Simulation summary

compound & system & theory & remark & E_B(C 1s) (E_F = 0, calibrated to one experimental line) [eV] \\
\hline
pristine Co(0001) & C atom (bonded to 2 H and 2 C) of intact adsorbed EtCOOH, adsorption density 1.19 nm⁻² & r²SCAN ΔSCF on r²SCAN+rVV10 geometries & its lab check passed, but had no case like this; the hole is probably overscreened in this small cell; a charge-transfer final state, so the main line may lie higher & 286.10 \\